Simulation summary

[harmonic transition-state theory on rev-vdW-DF2] reaction Ru(acac)2(CO)2* → Ru(acac)(CO)2* + acac* on Ru(10-15) precovered with 4.1 CH3 per nm², 1.69 nm² cell, acac: acetylacetonate (remark: this method missed its lab check on clean surfaces' barriers; any barrier to entering the layer is left out; DFT didn't follow the whole path; may be too fast, as any rise to the separated fragments isn't counted): log10 of the probability of reaction per impinging gas molecule at 300 °C, provided the layer does not block it = 0.0
[HSE06] w-aluminium nitride, hydrogen–scandium defect pair (H_i–Sc_Al), lowest-energy configuration for each charge state (remark: not checked against measurements): (+1/-1) charge transition level above the VBM at -1.5% hydrostatic volume change = 3.217 eV, (+1/-1) charge transition level above the VBM at +1.5% hydrostatic volume change = 3.179 eV, thermodynamic transition level ε(+1/-1) relative to the valence band maximum under -2% biaxial strain in the (001) plane = 3.366 eV, thermodynamic transition level ε(+1/-1) relative to the valence band maximum under +2% biaxial strain in the (001) plane = 3.014 eV, CTL (+1/-1) from the valence band edge at -1% strain, [100] uniaxial loading, most favourable orientation = 3.228 eV, CTL (+1/-1) from the valence band edge at +1% strain, [100] uniaxial loading, most favourable orientation = 3.164 eV
[transition-state theory on HSE06-D3(BJ)//r2SCAN+rVV10] clean (10-10) face of GaN, reaction AsH3(g) → AsH2* + H* (dissociative adsorption; AsH2 goes to the Ga atom and H to the N atom) at two top atoms that face each other across a trough (bare Ga and bare N), surface cell area 1.32 nm² (remark: r2SCAN+rVV10 missed its lab check on barriers): log₁₀ of the first-order rate constant for reaction from the adsorbed state, in s⁻¹, at 700 °C = 11.9, log₁₀ of the first-order rate constant for reaction from the adsorbed state, in s⁻¹, at 900 °C = 12.1, log₁₀ of the first-order rate constant for reaction from the adsorbed state, in s⁻¹, at 1100 °C = 12.3
[r2SCAN+rVV10] CdF2(111), reaction Cd(NMe2)* + F* + Ga(NMe2)3(g) → Cd(NMe2)2* + GaF(NMe2)2(g) at a top Cd atom (originally bonded to 7 F), 1.50 nm² cell (remark: not checked against measurements; a state may be metastable): reaction energy ΔE for taking up the ligand = 0.41 eV
[LC-ωPBE-D3(BJ)/SMD//B3LYP-D4] the aqueous oxidation of the Ge-Si bond of Ge(OH)2-Si on an edge of a ten-atom cage cut from silicon and capped with H, as on a (100) face, with Si elsewhere (a cluster model of SiGe) by peracetic acid, 3 further explicit waters, etchant at 1 mol/L, multistep oxidation (remark: this method missed its lab check): Gibbs free energy of association of the separated reactants into the reactant complex at 25 °C = 8.6 kJ/mol, G(TS1) − G(separated reactants) for Si–O formation at 25 °C = 94.7 kJ/mol, Gibbs energy change on forming the intermediate (bond not yet broken) from the isolated reactants at 25 °C = 85.5 kJ/mol, Gibbs energy of the second transition state relative to the separated reactants (Ge-O forms, Ge-Si breaks and O-O breaks, 25 °C) = 101.0 kJ/mol, relative Gibbs energy of the post-reaction complex (25 °C, separated reactants as zero) = -425.3 kJ/mol
[PBEsol ΔSCF on HSE06 geometries] a-Al2O3 on a-In3GaZn2O8, Ga atom (bonded to 4 O at 1.78 to 1.92 Å; 2.6 Å from the defect's centre; 0.9 Å into the amorphous In3GaZn2O8 from the interface) at an O vacancy with added H (charge +3; 0.9 Å into the amorphous In3GaZn2O8 from the interface) in a stack (remark: atoms' shifts narrowly missed their lab check; one small model of the interface; includes a wider rearrangement of the stack; atoms move off their sites; the passivant doesn't stay bonded at the defect): Ga 2p chemical shift relative to the same atom in the absence of the defect = 0.89 eV, initial-state component of the Ga 2p CLS vs. the same atom in the defect-free cell = 0.97 eV, final-state (screening) contribution to the Ga 2p binding energy shift relative to the same atom in the defect-free structure = -0.08 eV
[HSE06] stibnite Sb2S3 (Pnma), interstitial C: r_min(C–S), charge state q = +4 = 1.68 Å, r_min(C–S), charge state q = +2 = 1.79 Å, r_min(C–S), charge state q = -2 = 1.74 Å
[RPBE on r2SCAN geometries] Ni2Al3 (#164), chromium on the aluminum site, most stable of the symmetry-inequivalent sites, chemical-potential limits from the pure elements or the onset of spontaneous vacancies, other compounds neglected (remark: not checked against measurements): defect formation energy of dissolved Cr, Ni-rich chemical potentials, bulk Cr reference = 0.87 eV, defect formation energy of dissolved Cr, Al-rich chemical potentials, bulk Cr reference = 1.86 eV
[HSE06 on r2SCAN+rVV10 geometries] orthorhombic antipolar Hf0.5Zr0.5O2 (space group No. 61, Pbca) containing tin on 6.25% of its cation sites, Hf15Zr15Sn2O64 SQS supercell, one configuration, matched to the polar phase's (001) plane at +2% biaxial strain, own lowest-energy orientation (remark: not checked against measurements): highest occupied energy level vs. that of the ferroelectric Pca2_1 film, aligned on the anions = -0.11 eV, conduction band minimum relative to that of the polar Pca21 film (aligned at the anions) = -0.18 eV
[DD-PBE0 on HSE06 geometries] monoclinic ZrO2 (P21/c), Sc on Zr's site next to a vacancy of O, charge 0, spin 1/2, on the O site with 3 Zr at a mean 2.09 Å, about C1 symmetry, nucleus: Zr with 6 O at 2.04 to 2.26 Å, 3.45 Å from the atom with the most spin (remark: hardly checked against measurements for such a metal; the orbital term is left out, and may be large; the isotropic part lacks core polarization): ⁹¹Zr anisotropic hyperfine coupling constant b (A∥ = a + 2b) = -11.4 MHz
[LAK on r2SCAN+rVV10 geometries] 2H-MoSe2 (P63/mmc) with Sn on 4.17% of the Mo sites (6.7×10²⁰ cm⁻³), bulk layered crystal, periodic array of neutral dopants, at the undoped r2SCAN+rVV10 lattice, no spin-orbit coupling (remark: not checked against measurements; the valence band edge is ill-defined): energy shift on doping of the lowest component of the split valence band maximum in the minority-spin channel = -0.227 eV, minority-spin spectral weight of the lowest level of the split valence band edge = 43 %, dopant-induced shift ΔE of the second-lowest sublevel of the minority-spin valence-band edge = 0.040 eV, spectral weight of the second-lowest VBM-derived level (minority spin) = 45 %
[r2SCAN with a full core hole] amorphous In-Ga-Zn oxide (In:Ga:Zn = 5:1:3), O atom (neighbours Ga at 1.79 Å (which has 4 O), Zn at 1.92 Å (5 O), In at 2.20 Å (6 O)), defect-free, quenched sample 5, 1 eV broadening, energy scale calibrated to ZnO's measured peak (remark: such values missed their lab check; a learned potential made the glass): O K-edge absorption onset at a cross section of 0.25 Mb = 531.94 eV, center of gravity of the O K-edge absorption from 528 to 548 eV = 538.45 eV, oxygen K-edge absorption peak energy (1st of 2 peaks) = 534.4 eV, E_peak (O K-edge XAS, 2nd of 2 peaks) = 538.9 eV